Computed values

amorphous SiO$_2$ containing 1.4 free OH per nm², ligand transfer O* + PF5 → O-PF4* + F*, which hands F to a top Si atom (originally bonded to 4 O), A = 1.45 nm² per surface cell by transition-state theory on r2SCAN+rVV10 (remark: not checked against measurements; one patch of a glass that a learned potential made; the site is in a strained three-membered ring; the surface is metastable, as it has a lower form) => log10 of the rate per empty site in s⁻¹ for gas-phase reactant at 1 Torr crossing the barrier at 150 °C 2.1, log10 of the rate per empty site in s⁻¹ for gas-phase reactant at 1 Torr crossing the barrier at 250 °C 1.7, log10 of the rate per empty site in s⁻¹ for gas-phase reactant at 1 Torr crossing the barrier at 350 °C 1.5, log10 k$_{ads}$→TS (s⁻¹) at 150 °C, adsorbed state as reactant 7.4, log10 k$_{ads}$→TS (s⁻¹) at 250 °C, adsorbed state as reactant 8.3, log10 k$_{ads}$→TS (s⁻¹) at 350 °C, adsorbed state as reactant 8.9